First-principles data

r2SCAN predicts that NaTlBa2Te4 [I-42m] has a density of 5.91 g/cm³, an energy above competing phases of 54 meV/atom and a cohesive energy of 3.34 eV/atom.
r2SCAN gives CuGa2S3Br [Cm, No. 8] a density of 4.16 g/cm³, an energy above competing phases of 28 meV/atom and a cohesive energy of 3.59 eV/atom.
PBE0 predicts that NaOH·H2O [Cc, No. 9] has a formation energy of -1.24 eV/atom. Experimentally, NaOH(H2O) (Pbca) has a formation enthalpy of -732.7 kJ/mol (298 K).
r2SCAN, from the optical spectrum gives LiSnSb [F-43m] a plasma energy of the free electrons of 2.21 eV.
Boltzmann equation in PET-MAD, on a structure that the potential relaxed and DFT didn't gives KNaZn2Cl6 [C2/c, No. 15] (temperature: 300) a mean lattice thermal conductivity at 300 K by the Boltzmann equation in a learned potential of 0.68 W/(m K), a lattice thermal conductivity in its best direction at 300 K by the Boltzmann equation in a learned potential of 0.81 W/(m K), a lattice thermal conductivity in its worst direction at 300 K by the Boltzmann equation in a learned potential of 0.55 W/(m K), a ratio of the best direction's lattice thermal conductivity to the worst's at 300 K by the Boltzmann equation in a learned potential of 1.48, a mean lattice thermal conductivity with one isotope of each element at 300 K by the Boltzmann equation in a learned potential of 0.68 W/(m K) and a mean width of the phonons, as a share of their frequency, at 300 K by the Boltzmann equation in a learned potential of 7.4 %.
r2SCAN predicts that NaHTe [R3m] has a calculated band gap of 2.40 eV.
r2SCAN predicts that Nb2Se3 [P21/m, No. 11] has a formation energy of -1.00 eV/atom.
HSE06 predicts that Li2HfO3 (lithium metahafnate) [C2/c, No. 15] has a magnetic moment of 0.00 μB/atom.
r2SCAN+rVV10 gives CoTaTe2 [P21/c, No. 14] a field gradient Vzz at Ta of 23.62 10²¹ V/m², an asymmetry η of the gradient at Ta of 0.60, a frequency of ¹⁸¹Ta's highest NQR line of 373.3 MHz and a quadrupole coupling of ¹⁸¹Ta of 1810.5 MHz.
r2SCAN predicts that Hf3HF11 [Ibam] has a volume of 12.2 Å³/atom.
r2SCAN with independent particles and HSE06's gap, where absorption reaches 1 per μm predicts that Cs2CdP2O7 [Pnma] (remark: 0.71 eV above the gap) has a photon energy at which absorption reaches 1 per μm of 6.03 eV.
r2SCAN+rVV10 predicts that VO2(ClO2) [P21, No. 4] has a static dielectric constant of 10.8.
r2SCAN+rVV10 predicts that KCaICl2 [Cmcm, No. 63] has a formation energy of -2.32 eV/atom.
r2SCAN+rVV10 gives HgScAsI2 [P3m1, No. 156] a density of 5.90 g/cm³, an energy above competing phases of 180 meV/atom and a cohesive energy of 2.99 eV/atom.
r2SCAN+rVV10 predicts that YSc2Se3Cl3 [Pmmn, No. 59] has a holes' distance to the next band at their edge of 0.40 eV, an electrons' least distance to the next band, among the states near their edge of 0.00 eV, a holes' least distance to the next band, among the states near their edge of 0.30 eV, a distance from the electrons' edge to the other spin's of 0.00 eV, a distance from the holes' edge to the other spin's of 0.00 eV and a mean hole mass within the layers of 0.43 mₑ.
r2SCAN gives MgZrIr2 [P4/mmm] a formation energy of -0.80 eV/atom.
r2SCAN predicts that KGe3TaO9 [P-6c2, No. 188] has an electronic permittivity of 3.01, a lowest optical vibration at Γ of 63 cm⁻¹, a highest vibration at Γ, with the longitudinal shift of 987 cm⁻¹ and a mean frequency of the polar vibrations of 147 cm⁻¹.
r2SCAN, of the electrons alone predicts that MgBeF4 [Cmcm, No. 63] has a birefringence of 0.005 and a refractive index of 1.384.
r2SCAN predicts that AuAlS2 [I-42d, No. 122] has a magnetic moment of 0.00 μB/atom.
r2SCAN gives Eu3SiO5 [P4/ncc, No. 130] a largest atomic moment of 6.73 μB, a magnetisation of 1.92 T and a lead of parallel spins over the best other order of 8 meV per magnetic atom. When it is measured, the saturation moment per atom is 2.23 μB (0 K).
PBEsol, Reuss's bound at 300 K gives AlB2-type niobium diboride [P6/mmm, No. 191] a Reuss bulk modulus at 300 K by PBEsol of 290 GPa.
r2SCAN+rVV10 predicts that Mg3BN3 (magnesium boronitride) [P4/mmm, No. 123] has a formation energy of -1.03 eV/atom.
HSE06 gives orthorhombic ruthenium ditelluride a calculated least direct gap of 1.71 eV.
r2SCAN gives Hg2SeCl2 [I-4m2, No. 119] a density of 6.30 g/cm³, an energy above competing phases of 107 meV/atom and a cohesive energy of 1.74 eV/atom.